Within r2SCAN+rVV10 on rescaled rev-vdW-DF2 geometries, interstitial N in the subsurface region of the Mo/Si-terminated tetragonal MoSi2(110) surface (1.9 N atoms/nm², most stable site 2.15 to 4.3 Å deep) (remark: the same calculation in rev-vdW-DF2 missed its lab check on pure metals) is found to have an absorption energy of N relative to NH3(g) − 3/2 H2(g) (negative = exothermic) of 3.67 eV and a relative energy vs. surface N of 4.13 eV.

subsurface interstitial H under the stepped Rh(211) surface (1.4 H atoms/nm², most stable site 2.15 to 4.3 Å deep) was studied in r2SCAN+rVV10 on rescaled rev-vdW-DF2 geometries (remark: the slab may have a lower magnetic state), where its incorporation energy of H with μ_H = ½ E(H2) (gas-phase molecule, negative if exothermic) equals 0.28 eV.

Within BEEF-vdW on rescaled rev-vdW-DF2 geometries, subsurface interstitial H under the Si-terminated C49-TiSi2(021) surface (axes a < c < b, 1.2 H atoms/nm², most stable site up to 2.37 Å deep) (remark: the same calculation in rev-vdW-DF2 missed its lab check on pure metals; the real surface would probably be partly covered by its own adatoms) is found to have an incorporation energy of H with μ_H = ½ E(H2) (gas-phase molecule, negative if exothermic) of 0.73 eV and a relative energy vs. surface H of 0.99 eV.